At the the study of doping limits (r2SCAN, against HSE06's band edges) level, Li₃Cu₅Ge₄O₁₂ (P2/m) shows a VBM-referenced Fermi energy at the hole-doping limit of 0.54 eV and an n-type doping limit below the CBM of 1.47 eV.

At the the study of doping limits (r2SCAN, against HSE06's band edges) level, chalcopyrite CuGaS2 (I-42d) shows a VBM-referenced Fermi energy at the hole-doping limit of -0.31 eV, an n-type doping limit below the CBM of 0.72 eV and a max(n-type doping limit below CBM, p-type doping limit above VBM) of 0.72 eV.